Calculated properties

formula & symmetry & case & functional & remark & highest phonon wavenumber at q = 0 (without LO–TO splitting) [cm-1] \\
\hline
trigonal B$_4$P$_2$AsSb & P3m1, #156 & - & PBEsol & without LO-TO splitting & 781 \\
rhombohedral Ag$_2$SnBr$_6$ & R$\bar{3}$, #148 & under 4 GPa & SevenNet-0+D3(BJ) (machine-learned potential) & without LO-TO splitting & 212 \\
orthorhombic Ge$_2$Sn$_5$Si & Cmm2, #35 & +3% biaxial (001) strain at constant perpendicular cell length & PBEsol & without LO-TO splitting & 308 \\
tetragonal Ti$_2$CuZn & I4/mmm, #139 & - & PBEsol & without LO-TO splitting & 292 \\
Ag2ZnSnTe4 & I-4 & +1.5% biaxial strain in the (001) plane & PBEsol & without LO-TO splitting & 174 \\
tetragonal CoFePt$_2$ & I$\bar{4}$m2, #119 & - & HSE06 & not the ground state; without LO-TO splitting & 225 \\
Ba2CoZnO2Se2 & P3m1 & - & PBEsol & not the ground state; without LO-TO splitting & 616 \\
TiAs & P-6m2 & -3% biaxial strain in the (0001) plane, other dimensions held & r²SCAN & without LO-TO splitting & 291 \\